HSE06 with spin-orbit coupling gives (NH$_4$)$_3$Pb$_3$BiTe$_4$F$_4$ (space group R3m, #160) a HSE06-calculated overall uniaxial share of spin polarisation at the conduction band edge of 50 %, a HSE06 VBM valley splitting of 0.000 meV and a HSE06 lowest direct band gap minus fundamental band gap, both including spin–orbit coupling of 0.00 eV. HSE06 with spin-orbit coupling predicts that RuTeSe (space group Pca21) has a HSE06-calculated overall uniaxial share of spin polarisation at the conduction band edge of 84 %, a HSE06 VBM valley splitting of 0.000 meV and a HSE06 lowest direct band gap minus fundamental band gap, both including spin–orbit coupling of 0.22 eV.